First-principles data

Q: What does ωB97M-V without VV10//ωB97X-D3(BJ) give for gaseous LaCl2(NCO) (name: dichloro(isocyanato)lanthanum) (remark: not checked against measurements)?
A: The isotropic static electronic polarizability is 14.1 Å3.

Q: What does r2SCAN + defect scattering theory give for Al_Si in CoSi2 [Fm-3m, cubic] (remark: not checked against measurements)?
A: The specific residual resistivity (dilute limit) is 1.16 μΩ cm per at.%.

Task: estimate the LDA on r2SCAN+rVV10 geometries result for the 180° domain wall on (110) in tetragonal BaTiO3 (at -2.5% biaxial strain across the polar axis) (remark: not checked against measurements).
Answer: E_DW 35.3 mJ/m²

Q: What does PBE0-D3(BJ)//ωB97X-D3(BJ) give for gaseous W(iPr)Cl5 (name: pentachloro(isopropyl)tungsten) (remark: not checked against measurements)?
A: The vertical ionization potential is 9.41 eV, the adiabatic ionization potential with rearrangement of the cation is 7.05 eV, the EA_vert is 3.29 eV, the EA_ad is 3.58 eV and the vertical detachment energy (VDE) of the anion is 3.82 eV.